Computed values

| Compound | Symmetry | System | Functional | Remark | Calculated band gap [eV] | measured |
|---|---|---|---|---|---|---|
| Ga3Al2P2Sb3 | I-4m2 | - | revPBE0 | - | 1.59 | - |
| Sn$_4$SSe$_6$Te | No. 156 | - | HSE06+D3(BJ) | - | 0.00 | - |
| LaCe$_5$IrSe$_2$ | No. 38 | - | DFT-HSE06 | - | 0.00 | - |
| Y5O7 | C2/m | +3% uniaxial strain along [010] | r2SCAN+SOC | - | 0.00 | - |
| C$_2$N$_2$Te$_3$ | No. 62 | under 2 GPa pressure | DFT-HSE06 | - | 2.16 | - |
| β-TaNO | P21/c | - | DFT-r2SCAN | - | 2.34 | band gap = 2.5 eV (approximate value) |
| CuMg$_5$ | No. 123 | - | DFT-HSE06 | - | 0.00 | - |
| In7GaSe4S4 | P3m1 | - | GW (G₀W₀@r2SCAN) | - | 1.57 | - |
| C11b Cr$_2$Al | - | +1.5% strain along [001], no Poisson relaxation | DFT-HSE06 | - | 0.00 | - |
| C$_{14}$H$_4$S$_{12}$ | No. 4 | - | r2SCAN+D3(BJ) | - | 1.37 | - |
| PuO | No. 166 | - | TM | doubtful | 0.00 | - |
| MgZnC$_2$N$_4$ | No. 166 | - | GW (G₀W₀@r2SCAN) | - | 4.99 | - |
| InO | P41212 | - | DFT (LDA) | - | 2.53 | - |
| PtMo2Se4Te2 | P3m1 | - | DFT-HSE06 | - | 0.00 | - |
| Mn$_2$FePb | No. 123 | - | rMS-RPBEl | - | 0.00 | - |
| BaCo2Si | P63/mmc | -2.4% biaxial strain in the (0001) plane | HSE12 | - | 0.00 | - |